Simulation summary

According to r2SCAN+SOC, Sc2PdAg [Fm-3m] has a density of states within about 0.2 eV of the Fermi energy of 0.718 states/eV per atom. At the MS1 level, SrPb5Te6 [C2/m] (+3% equibiaxial strain in (001), other strain components zero) shows a computed band-gap energy of 1.15 eV. According to r2SCAN, CaMgRh2Si2 [P-3m1] has a computed band-gap energy of 0.00 eV. At the SevenNet-0 (machine-learned potential) level, BaTa4S6 [P4/mmm] shows a formation energy per atom of -1.13 eV per atom. According to HSE06, K2AgYb3S6 [C2/m] has a mean atomic volume of 24.3 A^3/atom. At the HSE06 level, BaHg2 [C2/c] (at the lattice parameters of BaZn2) shows a density of states within about 0.4 eV of the Fermi energy of 0.462 states/eV per atom. At the SCAN level, Ba2PbSn2O7 [I4/mmm] (under 10 GPa pressure) shows a computed band-gap energy of 3.55 eV. At the HSE06+BSE level, Na2AlH5 [P4/mmm] ((110) in-plane biaxial strain of +3.6%) shows a binding energy of the lowest Q = 0 exciton of 0.722 eV. According to r2SCAN, V2Ta3Nb2C7 [R3m] has a mean atomic volume of 10.6 A^3/atom. At the vdW-DF-C09 level, PdNSe2F6 [Cmmm] shows a density of states within about 0.2 eV of the Fermi energy of 0.166 states/eV per atom. According to PBEsol, MgAlInPbO6 [R3] has a mean atomic volume of 11.4 A^3/atom. According to r2SCAN0, Ca6MoWO12 [R-3] (+3% strain applied along the [11-20] axis) has a computed band-gap energy of 5.11 eV. At the PET-MAD-S 1.6 (machine-learned potential) level, LaNiAs2 [P4/nmm] ((001) in-plane biaxial strain of +2%) shows a mean atomic volume of 20.7 A^3/atom. At the PBEsol level, Ta15Ru [Pm-3m] (under 10 GPa pressure) shows a density of states within about 0.4 eV of the Fermi energy of 1.093 states/eV per atom. According to MS0, MgSc2GeO6 [R3] has a formation energy per atom of -3.03 eV per atom. At the SCAN level, VSiP [P4/nmm] shows a mean atomic volume of 13.2 A^3/atom.